crystal; symmetry; case; method; remark; thermopower at 600 K for a doping level of 1e+18 cm⁻³ [μV/K]; thermopower at 600 K for a doping level of 1e+19 cm⁻³ [μV/K]; thermopower at 600 K for a doping level of 1e+20 cm⁻³ [μV/K]; thermopower at 600 K for a doping level of 1e+21 cm⁻³ [μV/K]
Cu2CdSiTe2S2; Fmm2; holes; r²SCAN + SOC; The undoped crystal's own electrons and holes change the coefficient by 10 μV/K or more up to 10¹⁸ per cm³ at 600 K and up to 10¹⁹ at 900 K, and the second set's often at heavier doping and lower temperature too. Those values, of which some even have their sign reversed, hang on the gap, and on giving electrons and holes the same relaxation time. r2SCAN usually makes a gap too narrow. HSE06 gives these bands a gap of 1.14 eV; 631; 477; 286; 118